formula, space group, system, theory, remark, result
ordered Hf0.5Zr0.5O2, "Pc, #7", "N_O defect, polar orthorhombic phase, Hf and Zr in alternate (001) planes, charge +2, spin 1/2, on the O site with 2 Hf and 1 Zr at a mean 2.11 Å, about C1 symmetry, nucleus: Zr with 6 O at 2.05 to 2.23 Å and 1 N at 2.22 Å, 2.22 Å from the atom with the most spin", HSE06, -, quadrupole interaction constant eQV_zz/h for zirconium-91 24.9 MHz; EFG asymmetry parameter η 0.81; spin-up minus spin-down electron count in the atom's Voronoi cell -0.008 electrons; net s-electron spin within the atom's projector augmented-wave sphere -0.002 electrons; d-projected spin magnetization within the atom's PAW sphere -0.008 electrons
monoclinic ZrO2, "P21/c, #14", "H_i-H_i complex, charge +1, spin 1/2, about C1 symmetry, nucleus: Zr with 7 O at 2.07 to 2.27 Å, 3.25 Å from the atom with the most spin", HSE06, not checked against measurements; this charge is never the stable one, quadrupole interaction constant eQV_zz/h for zirconium-91 -16.1 MHz; EFG asymmetry parameter η 0.38